Calculated properties

- Pb2FeNbO6 [P4/mmm]: DFT-HSE06 largest local spin magnetic moment μ_spin 4.187 μ_B [observed: PbFe0.5Nb0.5O3 (alloy, rhombohedral perovskite, R3): ordered moment 0.8 μB (polycrystal, for Fe, 77 K, neutron diffraction)]
- HfSiTi [Ima2]: PET-OMat-S (machine-learned potential) bulk elastic modulus 136 GPa
- FLi [P6₃/mmc]: DFT-PBEsol static k value 7 [observed: FLi (Fm-3m): static permittivity 9 (298 K, dc)]
- MoTa₃ [Immm]: PET-OMAD-S (machine-learned potential) formation energy per atom -0.1 eV/atom
- Ta₂W₅ [I4/mmm]: DFT-PBEsol (remark: without LO-TO splitting) highest Γ-point phonon frequency 213 1/cm
- Br₄GaHg [P1̄], at 3 GPa: r²SCAN+D3(BJ) a-axis lattice constant 6.416 Å, length of lattice vector b 6.383 Å, length of lattice vector c 9.420 Å, density 6.024 g/cm3, mean NN distance 2.359 Å, shortest center-to-vertex distance in the Hg coordination polyhedron 2.554 Å
- Co₂Rh₃Ta₃ [Cmmm]: r²SCAN+rVV10 average volume per atom 14 Å3/atom
- Ge₂RhSiSr [I4mm]: N12 average volume per atom 19 Å3/atom
- CHfOZr [R3m]: DFT-PBEsol lowest ω_opt(Γ) (< 0 if imaginary) 147.3 1/cm
- BNi₄P [P4/mmm]: SevenNet-l3i5 (machine-learned potential) formation energy per atom -0.4 eV/atom
- AgAlGa₂La [I4̄m2]: PET-OMat-S (machine-learned potential) formation energy per atom -0.5 eV/atom
- As₂B₅P₂Sb [R3m]: GFN1-xTB (tight binding) (remark: without LO-TO splitting) highest Γ-point phonon frequency 777 1/cm
- NbRhSb [F4̄3m]: DFT-PBEsol density of states within about 0.2 eV of the Fermi energy 1.434 states/eV per atom, mean carrier speed at the Fermi energy 2.083 10⁵ m/s, Hill shear modulus 40.89 GPa, Hill-averaged Young's modulus 113.7 GPa, C11 224.5 GPa, C12 145.7 GPa
- Ba3SrNb2O9 [P-3m1]: DFT-PBEsol average electronic part of the relative permittivity 4.580, n∞ (orientational average) 2.140, refractive index difference ne − no -0.109
- N₂TiVW₂ [Imm2]: DFT (LDA) density of states within about 0.2 eV of the Fermi energy 0.480 states/eV per atom
- Nb₅W₂ [R3̄m]: r²SCAN+rVV10 calculated energy band gap 0.0 eV